DFT results

At the HSEsol level, Nb2W3Si3C8 in P3m1 shows a K_0 of 235 GPa.